DFT results

crystal & space group & method & formation energy from the elements [eV atom⁻¹] & experiment \\
\hline
SnWO4 & P21/c & r²SCAN & -1.97 & SnWO4 (phase not stated): formation enthalpy = -1163 kJ/mol (298 K) \\
SrSi(BO3)2 & R-3 & r²SCAN & -2.89 & - \\
In$_{4}$Se$_{2}$Te & Pnnm, No. 58 & r2SCAN+rVV10 & -0.48 & - \\
Hf2As3Se & P4mm & r2SCAN+rVV10 & -0.99 & - \\
Al$_{7}$Mg$_{5}$O$_{16}$ & P2/m, No. 10 & r²SCAN & -3.11 & - \\
InNb$_{6}$Si & P$\bar{4}$, No. 81 & r²SCAN & -0.14 & - \\
Bi$_{2}$K$_{2}$Li$_{2}$Sr & R$\bar{3}$m, No. 166 & HSE06+D3 & -0.72 & - \\
YIn6HfO12 & R-3 & r²SCAN & -2.25 & - \\
CaH$_{6}$RuSc & F$\bar{4}$3m, No. 216 & r²SCAN & -0.56 & - \\
AsReSe & Pmn2$_{1}$, No. 31 & r2SCAN+rVV10 & -0.20 & - \\
Cu12MgAl3S15Cl & R3m & r²SCAN & -0.64 & - \\
Pt$_{9}$Sc$_{2}$Ta & P4/mmm, No. 123 & r²SCAN & -1.02 & - \\
BaF$_{5}$NW & P2$_{1}$, No. 4 & HSEsol & -2.79 & - \\
Ga$_{2}$P$_{2}$Sr & P2/m, No. 10 & r²SCAN & -0.80 & - \\
BeAl2SnAs4 & I-42m & HSE06 & -0.43 & - \\
O$_{6}$Ru$_{2}$Ti & P2$_{1}$2$_{1}$2, No. 18 & r²SCAN & -1.86 & - \\
C$_{3}$InTe & R$\bar{3}$m, No. 166 & rev-vdW-DF2 & -0.10 & - \\
As$_{7}$Cl$_{20}$Sb & P1, No. 1 & rev-vdW-DF2 & -0.75 & - \\
Sc2B2N & R-3m & PBEsol & -1.33 & - \\
CdCuNb$_{6}$ & Pm$\bar{3}$, No. 200 & r²SCAN & 0.13 & - \\
Y2Sc2Te2Se3S2 & P-1 & r²SCAN & -1.81 & - \\
K$_{2}$O$_{6}$SbTa & P4/mmm, No. 123 & HSE06 & -2.13 & - \\
Ga2TeSe2 & Cc & r2SCAN+rVV10 & -0.58 & - \\
Hf$_{2}$LiP$_{6}$Ta$_{3}$ & P6$_{3}$/mcm, No. 193 & r²SCAN & -0.97 & - \\